First-principles data

Compound & Space group & Case & Theory & Result \\
\hline
orthorhombic ordered TaSi$_{0.5}$Ge$_{0.5}$ & #25 & V$_{\mathrm{Ta}}^{×}$ defect (next to 4 Ge, 2 Si and 6 Ta), cell size N$_{atoms}$ = 32 & PBEsol & density of states N(E) averaged over approximately E$_{F}$ ± 0.4 eV 0.495 states/eV per atom \\
cubic VTa$_{3}$ & #225 & - & PBEsol & density of states N(E) averaged over approximately E$_{F}$ ± 0.4 eV 1.401 states/eV per atom; isotropically averaged Drude plasma energy 8.243 eV; mean ρ$_{0}$ × λ over crystal directions 4.105 10⁻¹⁶ Ω m²; ΔH$_{mix}$ from the Im-3m end members V and Ta 48.72 meV/atom \\